First-principles data

When BNiO4Zn (Pnma) is calculated with r2SCAN+U (remark: the magnetic order is undecided), the largest atom-resolved magnetic moment is 1.03 μB, the μ0M is 0.19 T and the magnetic energy difference ΔE = E_other − EFM (lowest-energy other order) is 1 meV per magnetic atom.
We ran DFT (r2SCAN) on CrIr (P-6m2) and found that its volume is 14 A^3/atom.